| crystal | symmetry | system | theory | remark | V/N [Å3/atom] |
|---|---|---|---|---|---|
| ZrSn2S5Se | #156 | biaxially strained by +0.8% in the (0001) plane | PET-OMat-S+D3(BJ) (machine-learned potential) | - | 23.1 |
| ZrPtS2Se2 | P-3m1 | - | HSE06+D3(BJ) | - | 20.9 |
| Sn4CdSe5 | #87 | - | DFT-r2SCAN | - | 26.5 |
| ordered Sn0.25Si0.75 | #115 | pressurized to 1 GPa | PET-MAD-S 1.6 (machine-learned potential) | - | 23.2 |
| Rb2PdBr4 | I4/mmm | - | SCAN | - | 37.1 |
| La3In2Ge | P-3m1 | - | optPBE-vdW | - | 29.6 |
| Ba2SrIn2As3P | #8 | - | SOGGA | - | 28.2 |
| Cd2HgZnSe3S | Pmm2 | - | r²SCAN+D3(BJ)+SOC | - | 25.9 |
| Ga4InN5 | Immm | - | DFT-HSE06 | - | 10.0 |
| LiSrRhF6 | P312 | - | r²SCAN-L | - | 13.8 |
| rock-salt SnAs | - | - | DFT-r2SCAN | - | 23.8 |
| In4AlSb5 | R3m | - | PET-OMat-S (machine-learned potential) | - | 35.2 |
| VInAsF6 | P3 | - | DFT-PBEsol | doubtful: two programs disagree under PBEsol | 18.6 |
| IrAl5 | Pmmm | +2.4% biaxial strain in the (010) plane | HISS | - | 15.3 |
| ordered Cd0.5Hg0.5S0.5Te0.5 | #25 | - | WC | - | 30.0 |
| Y2PtN2 | #139 | - | DFT-r2SCAN | - | 15.0 |
| ScZrTaO6 | P42nm | +1.2% biaxial strain in the (001) plane | DFT-PBEsol | - | 12.3 |
| SrZrF6 | #67 | - | DFT-r2SCAN | - | 13.8 |
| In4Sb2S3 | #164 | - | HSE06+D3(BJ) | - | 23.7 |
| Y2CuAu | Fm-3m | - | WC | - | 21.4 |
| Sc3As2S | Immm | at 20 GPa | DFT (LDA) | - | 16.0 |
| ordered Cd0.5Zn0.5S | #115 | - | DFT-r2SCAN | - | 22.3 |
| Ta3W4Mo | #25 | - | DFT-r2SCAN | - | 16.9 |
| Mo2Co | #140 | - | BEEF-vdW | - | 14.1 |